Simulation summary

Hf4Co2SnSb (space group P-1)
functional: r²SCAN
average distance between Sb and its 9 nearest neighbours: 2.908 Å

orthorhombic ordered Hf2Sb0.5As0.5 (space group Cmcm)
functional: r²SCAN
average distance between Sb and its 9 nearest neighbours: 2.906 Å